Calculated properties

Sc-Mo-Tc compound Sc₂MoTc₃ (P6₃/mmc), (101̄2)-oriented surface | r2SCAN meta-GGA | surface formation energy 2.4 J/m2
CsCdBr₂Cl (P4/mmm), (112)-oriented surface | r2SCAN meta-GGA | surface formation energy 0.2 J/m2
NbTeI₃ (P2/c), (010)-oriented surface | r2SCAN+rVV10 | surface formation energy 0.1 J/m2
Li₂In₃Ge₃ (lithium indium germanide) (Imm2), (010)-oriented surface | r2SCAN meta-GGA | surface formation energy 0.7 J/m2
YS₂ (yttrium disulfide) (P4/nmm), (110)-oriented surface | r2SCAN+rVV10 | surface formation energy 0.7 J/m2
MnFe3Ga (P21/m), (010) surface | r2SCAN meta-GGA | surface formation energy 1.9 J/m2
AgAlSi₂As₄ (I4̄2m), (100)-oriented surface | r2SCAN meta-GGA | surface formation energy 0.6 J/m2
Ca2Pd2Zn (Immm), (013) surface | r2SCAN meta-GGA | surface formation energy 0.9 J/m2
MgBeBN (P3̄m1), (011̄1)-oriented surface | r2SCAN meta-GGA | surface formation energy 1.6 J/m2
BaCaSi4 (I-4m2), (110) surface | r2SCAN meta-GGA | surface formation energy 0.6 J/m2
LiTlS (lithium thallium sulfide) (P4/nmm), (001)-oriented surface | DFT (PBEsol) | surface formation energy 0.1 J/m2
SbTeI (antimony telluroiodide) (Pnma), (103)-oriented surface | r2SCAN+D4 | surface formation energy 0.2 J/m2
Cd-In compound CdIn (R3̄m), (022̄1)-oriented surface | r2SCAN+rVV10 | surface formation energy 0.7 J/m2
Mg₄CuAg₃Sb₄ (magnesium copper silver antimonide) (I4̄c2), (100)-oriented surface | r2SCAN+rVV10 (remark: may be polar) | surface formation energy 0.8 J/m2
ZrSn₂Se₄ (zirconium tin selenide) (Pbam), (120)-oriented surface | r2SCAN+rVV10 | surface formation energy 0.2 J/m2
Sc-Hf-Tc-Al compound Sc₃HfTc₂Al₂ (Pn3̄m), (210)-oriented surface | r2SCAN meta-GGA | surface formation energy 2.0 J/m2
Cs₄BaP (cesium barium phosphide) (P4/nmm), (100)-oriented surface | r2SCAN meta-GGA | surface formation energy 0.1 J/m2
La2YWO3N3 (P21), (10-2) surface | r2SCAN meta-GGA (remark: perhaps lowered by a distortion) | surface formation energy 1.3 J/m2
GaP (gallium(III) phosphide) (P4₂/mnm), (110)-oriented surface | r2SCAN meta-GGA | surface formation energy 0.8 J/m2 [experiment: GaP (zinc-blende, F-43m): surface energy = 1.9 J/m² ((110) face)]
Sc₄GaGe₃O₄ (P4̄2m), (111)-oriented surface | r2SCAN meta-GGA | surface formation energy 0.9 J/m2
AlWO4 (C2/m), (20-1) surface | r2SCAN+U | surface formation energy 1.0 J/m2
MAX-phase Ti₂AlN, (101̄1)-oriented surface | r2SCAN meta-GGA | surface formation energy 2.1 J/m2
Ga4SiS4 (I-4), (100) surface | r2SCAN meta-GGA | surface formation energy 0.7 J/m2
SbTe₄ (R3̄m), (0001)-oriented surface | r2SCAN+rVV10 (remark: perhaps lowered by a distortion) | surface formation energy 0.3 J/m2